First-principles data

Cd4ZnS4Se in Cm, neutral Se-on-Cd antisite (site 3 of 4), 30-atom cell; PBEsol+U; calculated widest gap near the Fermi level: 0.654 eV; calculated gap between filled and empty levels: 0.654 eV
monoclinic Al1 Cs1 Te3 in P21/c, #14, Te_i[0], 40-atom cell; PBEsol+D3; calculated widest gap near the Fermi level: 1.193 eV; calculated gap between filled and empty levels: 1.193 eV
tetragonal Pb4 S1 Se2 Te1 in P4/mmm, #123, P_S, 1 in 4; HSE06; calculated widest gap near the Fermi level: 0.368 eV; calculated gap between filled and empty levels: 0.000 eV
monoclinic Bi2 O10 Se3 in C2/c, #15; PBE0; calculated widest gap near the Fermi level: 5.730 eV; calculated gap between filled and empty levels: 5.730 eV